DFT results

* O<sub>7</sub>PV<sub>3</sub>, (11-20) slab, ≈8-Å-thick layer with the outermost V substituted by Mn, indices in the ordered crystal's lattice basis: DFT-PBEsol computed band gap 0.00 eV
* Co<sub>5</sub>TaV<sub>2</sub> in No. 65: hybrid DFT (HSE06) computed band gap 0.00 eV
* MgS<sub>3</sub>Zn<sub>2</sub>(0 1 0) surface in No. 44, thickness t = 11.6 Å: DFT (r2SCAN) computed band gap 3.22 eV
* Au<sub>5</sub>Hf<sub>3</sub>(1 1 0) surface in No. 123, thickness t = 12.4 Å: r2SCAN+rVV10 computed band gap 0.00 eV
* ordered Ba<sub>0.5</sub>Sr<sub>1.5</sub>Zn in No. 12: HSEsol computed band gap 0.00 eV
* Al<sub>2</sub>GeMn, (001) slab, ≈8-Å-thick layer with the outermost Al substituted by In, indices in the ordered crystal's lattice basis: BEEF-vdW computed band gap 0.00 eV
* H<sub>6</sub>IrNaPb(1 1 0) surface in No. 216, thickness t = 7.8 Å: GW (G0W0@PBE) computed band gap 3.43 eV
* Ag<sub>2</sub>Au<sub>5</sub>In<sub>3</sub>(0 0 1) surface in No. 15, thickness t = 10.3 Å: DFT-PBEsol computed band gap 0.00 eV
* In2AlP3 in Cmc21: HSE12 computed band gap 2.38 eV
* Ta2AlC MAX phase in P63/mmc, (10-10) surface, 10.6 Å film: r2SCAN+SOC computed band gap 0.00 eV [measured: bulk Ta2AlC (211 MAX phase, P63/mmc): band gap 0 eV (a metal, no gap)]
* PSb<sub>2</sub>Y<sub>3</sub> in No. 139: DFT (r2SCAN) computed band gap 0.00 eV
* Al<sub>3</sub>RhRu<sub>3</sub>Ti(1 1 0) surface in No. 99, thickness t = 6.4 Å: hybrid DFT (HSE06) computed band gap 0.00 eV
* LaSn in No. 11: hybrid DFT (HSE06) computed band gap 0.00 eV
* BMoTa(0 0 1) surface in No. 63, thickness t = 6.3 Å: r2SCAN+rVV10+SOC computed band gap 0.00 eV
* Al<sub>2</sub>Ru<sub>5</sub>Ta<sub>2</sub>Ti(1 0 1) surface in No. 123, thickness t = 12.1 Å: HISS computed band gap 0.00 eV
* HfIn<sub>2</sub>Se<sub>3</sub> in No. 11, isolated sheet, 2-layer: HISS+SOC computed band gap 0.90 eV
* Al<sub>3</sub>NiTa<sub>2</sub>(10-10) surface in No. 194, thickness t = 8.8 Å: DFT (r2SCAN) computed band gap 0.00 eV
* CuPt<sub>2</sub>Zn(11-20) surface in No. 166, thickness t = 6.9 Å: hybrid DFT (HSE06) computed band gap 0.00 eV
* Li<sub>4</sub>O<sub>8</sub>SeTe in No. 17: hybrid DFT (HSE06) computed band gap 3.88 eV
* AgO<sub>2</sub>Rb in No. 63: hybrid DFT (HSE06) computed band gap 2.83 eV
* Nb<sub>3</sub>Si<sub>2</sub>(1 0 0) surface in No. 127, thickness t = 6.7 Å: hybrid DFT (HSE06) computed band gap 0.00 eV
* Au<sub>4</sub>CeZn<sub>2</sub> in No. 139: DFT (r2SCAN) computed band gap 0.00 eV
* zinc-blende indium phosphide(1 1 0) surface in No. 216, thickness t = 6.2 Å: GW (G0W0@PBEsol) computed band gap 1.55 eV [measured: bulk InP (sphalerite, F-43m): band gap 1.35 eV (at Γ)]
* Mg2Rh in I4/mmm: v2-sregTM computed band gap 0.00 eV